Calculated properties

crystal, symmetry, case, functional, remark, result
NiPtSi, "P3m1, No. 156", -, MACE-MPA-0 (machine-learned potential), without LO-TO splitting, highest zone-center phonon 350 cm⁻¹
scandium monoselenide, "P-3m1, No. 164", +2% isotropic strain within the (0001) plane, PBE+D3(BJ), -, strain normal to the (0001) plane -1.514 %
ZnPbTe2, "R-3m, No. 166", -, PET-OMAD-S (machine-learned potential), -, volume 27.5 Å³ per atom
FeNbSe4, P-6m2, -, rev-vdW-DF2, -, lattice constant a 3.391 Å; lattice constant c 12.22 Å; density 6.338 g/cm³; mean distance to the nearest neighbour 2.510 Å; shortest distance from Fe to its first shell of neighbours 2.425 Å; longest distance from Fe to its first shell of neighbours 2.425 Å
Sn3Ge5S4Se4, -, two-dimensional (2D) nanosheet, GLLB-SC, -, electron effective mass 0.20 electron masses
calcium disilicide, "P4332, No. 212", -, DFT (PBE), -, longitudinal speed of sound in a polycrystal 6.029 km/s; transverse speed of sound in a polycrystal 2.853 km/s; elastic Debye temperature 343.0 K
InGaP2, "P3m1, No. 156", -, PET-OMAD-S (machine-learned potential), -, volume 22.8 Å³ per atom
WIrS, "Pmn21, No. 31", -, DFT-LDA, -, density 13.35 g/cm³; mean distance to the nearest neighbour 2.332 Å; lattice constant a 3.675 Å; lattice constant b 5.583 Å; lattice constant c 4.948 Å; mean distance from the W site to its 4 nearest neighbours 2.486 Å
WVZrC2, "R3m, No. 160", -, PET-OMAD-S (machine-learned potential), -, shear modulus (Hill average) 107.8 GPa; Young's modulus (Hill average) 279.3 GPa; elastic constant C11 402.0 GPa; elastic constant C12 113.2 GPa; elastic constant C13 154.1 GPa; elastic constant C33 400.0 GPa
Cd2SeTe, "R-3m, No. 166", -, DFT (PBEsol), -, density of states within about 0.2 eV of the Fermi level 0.329 states/eV per atom; mean Fermi velocity 4.579 10⁵ m/s
B2Se3, R-3c, -, HSE06@PBE, -, calculated smallest direct gap 1.781 eV
NbV3Li2O8, "Cc, No. 9", -, r2SCAN meta-GGA, -, largest spin moment on one atom 1.800 μB